PCl3/NiSi(010), clean surface, Pnma setting (b shortest), coverage 0.89 per nm², reacted: split into PCl2 (on Ni and Si) and Cl (on Si), 1 P-Cl bond opened
functional: vdW-DF2
remark: not checked against measurements; the thin slab distorts; the surface is metastable, as it has a lower form; other products may be lower
ΔE_ads, reactive, from the gas phase (exothermic < 0): -2.04 eV

acetic acid adsorbed on AlN(0001), with NH2 on three in four of the top Al atoms and NH3 on the rest, coverage 1.00 per nm², reacted: split into C2H3O2 (unbound) and H (on N), 1 O-H bond opened
functional: rev-vdW-DF2//r2SCAN+rVV10
remark: not checked against measurements; the slab has an unscreened polarization field; other products may be lower
ΔE_ads, reactive, from the gas phase (exothermic < 0): -0.80 eV

ClF3 on an initially clean (100) surface of TiN, coverage 0.86 per nm², reacted: split into Cl (on Ti) and 3 × F (on Ti), 3 Cl-F bonds opened
functional: vdW-DF2
remark: the same calculation in r2SCAN+rVV10 missed its lab check
ΔE_ads, reactive, from the gas phase (exothermic < 0): -13.91 eV

MeCHO adsorbed on amorphous SiO2 with 4.1 Si-CH3 per nm², coverage 0.69 per nm², reacted: C3H7O (with CH3 from the surface, on Si)
functional: r2SCAN+rVV10
remark: not checked against measurements; one small patch, and a learned potential made the glass; other products may be lower
ΔE_ads, reactive, from the gas phase (exothermic < 0): -1.96 eV

hydroxylated α-Al2O3(1-102) with 4.1 terminal OH and 4.1 bridging OH per nm², with HCl adsorbed, coverage 0.82 per nm², reacted: split into Cl (on Al) and H (on O), 1 Cl-H bond opened
functional: rev-vdW-DF2//r2SCAN+rVV10
remark: not checked against measurements
ΔE_ads, reactive, from the gas phase (exothermic < 0): -1.86 eV

SiMe3F adsorbed on bare RuAl(110), coverage 1.00 per nm², reacted: split into SiC2H6F (on Ru) and CH3 (on Ru), 1 Si-C bond opened
functional: vdW-DF2
remark: the same calculation in r2SCAN+rVV10 missed its lab check; other products may be lower
ΔE_ads, reactive, from the gas phase (exothermic < 0): 0.09 eV

SiCl4 adsorbed on hydroxylated β-Ga2O3(010), with 5.8 terminal OH and 5.8 bridging OH per nm², coverage 0.73 per nm², reacted: split into SiCl3 (on O) and Cl (on Ga), 1 Si-Cl bond opened
functional: rev-vdW-DF2//r2SCAN+rVV10
remark: not checked against measurements; other products may be lower
ΔE_ads, reactive, from the gas phase (exothermic < 0): -1.62 eV

SiH2Cl2 adsorbed on the clean p(2×2) Si0.5Ge0.5(100) surface with buckled dimers, coverage 0.82 per nm², reacted: split into SiH2Cl (on Ge) and Cl (on Si), 1 Si-Cl bond opened
functional: r2SCAN+rVV10
remark: this method missed its lab check; one random arrangement of the alloy; other products may be lower
ΔE_ads, reactive, from the gas phase (exothermic < 0): -2.03 eV

Al(NMe2)3 adsorbed on bare anatase TiO2(101), coverage 0.86 per nm², reacted: split into AlC4H12N2 (on O and Ti) and C2H6N (on Ti), 1 Al-N bond opened
functional: rev-vdW-DF2//r2SCAN+rVV10
remark: not checked against measurements; counts from the monomer, though the vapour can be largely dimers; other products may be lower
ΔE_ads, reactive, from the gas phase (exothermic < 0): -3.01 eV

AlEt3 adsorbed on bare Si(100), with buckled dimers (p(2×2)), coverage 0.85 per nm², reacted: split into AlC4H10 (on Si) and C2H5 (on Si), 1 Al-C bond opened
functional: RPBE-D3//r2SCAN+rVV10
remark: the same calculation in r2SCAN+rVV10 missed its lab check; counts from the monomer, though the vapour can be largely dimers; other products may be lower
ΔE_ads, reactive, from the gas phase (exothermic < 0): -2.76 eV

CoCp2 adsorbed on bare Pt(111), coverage 0.94 per nm², reacted: split into CoC10H9 (on Pt) and H (on Pt), 1 C-H bond opened
functional: rev-vdW-DF2
remark: the same calculation in r2SCAN+rVV10 missed its lab check; other products may be lower
ΔE_ads, reactive, from the gas phase (exothermic < 0): -2.53 eV

NH adsorbed on bare Ge(100), with buckled dimers (p(2×2)), coverage 0.78 per nm², reacted: its N on 2 Ge, inserted into a surface bond, and in the surface 1 Ge-Ge bond opened
functional: RPBE-D3//r2SCAN+rVV10
remark: the same calculation in r2SCAN+rVV10 missed its lab check; other products may be lower
ΔE_ads, reactive, from the gas phase (exothermic < 0): -3.73 eV

atomic O adsorbed on aminated monoclinic HfO2(001), with 3.8 bridging NH2 and 3.8 bridging OH per nm², coverage 0.95 per nm², reacted: NOH2 (with NH2 from the surface, on Hf)
functional: HSE06-D3//r2SCAN+rVV10
remark: not checked against measurements; the surface is metastable, as it has a lower form; other products may be lower
ΔE_ads, reactive, from the gas phase (exothermic < 0): -3.28 eV

AlCl3 over W(110) half covered by a (2×1) O adlayer in threefold hollows, coverage 0.88 per nm², reacted: split into AlCl2 (on O) and Cl (on W), 1 Al-Cl bond opened
functional: r2SCAN+rVV10
remark: not checked against measurements; counts from the monomer, though the vapour can be largely dimers; other products may be lower
ΔE_ads, reactive, from the gas phase (exothermic < 0): -2.56 eV

SiHCl3/θ-TaN(0001), bare Ta termination, coverage 1.12 per nm², reacted: split into SiH (on Ta) and 3 × Cl (on Ta), 3 Si-Cl bonds opened
functional: r2SCAN+rVV10
remark: this method missed its lab check; the surface is metastable, as it has a lower form; other products may be lower
ΔE_ads, reactive, from the gas phase (exothermic < 0): -7.56 eV

NH3 on GaN(0001) with Cl:top-Ga = 3:4, coverage 0.95 per nm², reacted: its N on 1 Ga, Cl came loose from the slab, and in the surface 4 Ga-Cl bonds opened and 1 Ga-Cl bond formed
functional: rev-vdW-DF2//r2SCAN+rVV10
remark: not checked against measurements; the slab has an unscreened polarization field; other products may be lower
ΔE_ads, reactive, from the gas phase (exothermic < 0): -1.22 eV